Calculated properties

formula; symmetry; case; theory; remark; result
VW4Si3 (101) surface; I4/mcm, tetragonal; 10.7 Å thick film; PBEsol; -; vacuum work function 4.59 eV
PbSnS2; P-1, triclinic; neutral missing tin atom (VSn), pure-element reservoirs, 32-atom supercell; r²SCAN+rVV10; doubtful: the cells may differ in a second way, such as a distortion that only some of them made, so their differences needn't come from the stated change; energy of formation 0.58 eV
BaGe7As6P6; P-1, triclinic; -; r2SCAN; -; avg. distance from As to its 3 NNs 2.421 Å
LaTe2S; -; neutral missing tellurium atom (VTe) in a sheet, periodic cell with 32 atoms; HISS; -; DOS near EF (about ±0.4 eV) 0.129 states/eV per atom